First-principles data

Task: estimate the RPBE ΔSCF on r2SCAN+rVV10 geometries result for a surface Rh atom (bonded to 9 Rh, and to C and Mo of the adsorbate; 0.2 Å above the adsorbate-free surface's top heavy atom; one of 4 alike) beside reacted Mo(CO)6 (split into C4MoO4 (on Rh) and 2 × CO (on Rh)) on pristine rhodium (111) substrate (coverage 1.01 per nm²) (remark: its lab check passed, but had no case like this; other products may be lower).
Answer: Fermi-referenced Rh 3d5/2 XPS binding energy calibrated to a single measured peak 306.90 eV and Rh 3d5/2 relative binding energy (substrate line set to zero) -0.32 eV